DFT results

- am-InGaZnO<sub>4</sub>, Zn atom (bonded to 5 O; 3.80 Å from the defect) at an O vacancy holding one H (charge -1; as H on metal; the missing O was bonded to 1 In and 3 Ga; nearest metals Ga at 2.0 Å, Ga at 2.2 Å, Ga at 2.5 Å, In at 2.5 Å and In at 2.9 Å): r²SCAN (remark: such values missed their lab check; a learned potential made the glass; metals trap two of the electrons, and in HSE06 such forms are almost never as stable as charge +1) quadrupole coupling C_Q of ⁶⁷Zn 22.4 MHz, field-gradient asymmetry η 0.87
- perovskite KNbO3, (001) film at +1% biaxial strain, space group Amm2, pseudocubic axes a ≤ b: r2SCAN+rVV10 (remark: not checked against measurements) lattice constant a 4.047 Å, lattice constant b 4.047 Å, lattice constant c 3.955 Å, volume per formula unit 64.77 Å³, mean bond angle at the anions that join octahedra 171.3 degrees
- free pair of neutral beryllium and manganese atoms, lowest electronic state found, relative to the separate atoms: scalar-relativistic PBE0 (remark: not checked against measurements) interaction energy (0.8 Å apart) 48.03 eV, interaction energy (0.9 Å apart) 28.83 eV, interaction energy (1 Å apart) 17.96 eV, interaction energy (1.1 Å apart) 11.69 eV, interaction energy (1.2 Å apart) 7.934 eV, interaction energy (1.3 Å apart) 5.550 eV
- ZrSi<sub>2</sub> (space group Cmcm, #63), Si on the Zr site (Si<sub>Zr</sub>): r2SCAN + dilute-defect thermodynamics (remark: not checked against measurements) effective formation energy at low temperature (stoichiometric crystal) 1.81 eV
- free pair of neutral lithium and potassium atoms, lowest electronic state found, positive if the K end is positive: scalar-relativistic r2SCAN dipole moment (1.2 Å apart) 4.27 D, dipole moment (1.3 Å apart) 4.03 D, dipole moment (1.4 Å apart) 3.79 D, dipole moment (1.5 Å apart) 3.55 D, dipole moment (1.6 Å apart) 3.34 D, dipole moment (1.8 Å apart) 2.99 D
- clean Ru(0001), reaction WF5* → WF4* + F* (further dissociation; following WF6 → WF5* + F*; the grafted W is bonded to three Ru of the surface), 1.01 nm² cell: r2SCAN+rVV10 (remark: not checked against measurements) reaction energy -0.17 eV
- 4H-SiC(0001), with one H on each top Si atom, after adsorbing 2.0 H per nm², reaction H(g) → H(surface), 0.98 nm² cell: HSE06//r2SCAN+rVV10 (remark: r2SCAN+rVV10 missed its lab check on metals; a rebuilt layer, which a real surface needn't reach; on the hexagonally stacked one of this polytype's two terraces) mean reaction energy (from zero up to this coverage) -1.56 eV
- a-In–Ga–Zn–O with cation ratio In:Ga:Zn = 4:1:1, In atom (neighbours O at 2.09, 2.09, 2.11, 2.24, 2.30 and 2.51 Å; nearest metal Zn at 3.23 Å; 2.45 Å from the defect) at interstitial H (charge 0; as H on metal; nearest metals Zn at 1.7 Å, In at 2.5 Å, In at 2.7 Å, Zn at 2.9 Å and In at 3.1 Å): HSE06 on r2SCAN geometries (remark: a learned potential made the glass; the structure isn't a minimum in HSE06; this method's Ga and In couplings were 30 to 70% too small in two measured radicals; the isotropic part lacks core polarization; this form is never the stable one in HSE06) isotropic ¹¹⁵In hyperfine coupling -108 MHz, principal ¹¹⁵In hyperfine value (smallest in size) -105 MHz, principal ¹¹⁵In hyperfine value (middle in size) -108 MHz, principal ¹¹⁵In hyperfine value (largest in size) -112 MHz